Calculations on TiNbWAl (#99) (P = 5 GPa) with WC yield a DOS near EF (about ±0.2 eV) of 0.552 states/eV per atom and a ⟨vF⟩ of 2.850 10⁵ m/s. Calculations on ZrNbSe₄ (#119) (-1.5% [001] uniaxial strain, lateral dimensions fixed) with DFT (PBEsol) yield a mean nearest-neighbor separation of 2.592 Å, a min. Nb–1NN distance of 2.593 Å and a largest Nb–ligand distance in the first coordination shell of 2.607 Å. With BLYP, we obtain for ordered Ba₀.₅Sr₀.₅F (#166) ((0001) biaxial strain, ε = +3%) a volume of 30.6 A^3/atom. Calculations on LaIBr₂ (#36) with r2SCAN+D3(BJ) yield a length of lattice vector a of 4.294 Å, a unit-cell edge length b of 13.46 Å, a lattice constant c of 9.596 Å, a mass density of 5.096 g/cm³, a mean nearest-neighbor separation of 3.077 Å and a min. I–1NN distance of 3.295 Å.